Calculated properties

We ran r2SCAN ΔSCF on r2SCAN+rVV10 geometries on a surface Si atom (bonded to 3 Si, and to Nb of the adsorbate; 0.3 Å below the adsorbate-free surface's top heavy atom; one of 2 alike) beside reacted NbCl5 (split into Cl2Nb (on Si) and 3 × Cl (on Si)) on bare Si(100), with buckled dimers (p(2×2)) (coverage 0.85 per nm²) (remark: its lab check passed, but had no case like this; other products may be lower) and found that its core-level Si 2p3/2 binding energy (from the vacuum level of the adsorbate-free surface, calibrated to one measured line) is 103.86 eV, its core-level Si 2p3/2 binding-energy shift (relative to the substrate's own line) is -0.38 eV, its initial-state part of the Si 2p3/2 shift (relative to the substrate's own line) is -0.29 eV and its final-state (screening) part of the Si 2p3/2 shift (relative to the substrate's own line) is -0.09 eV.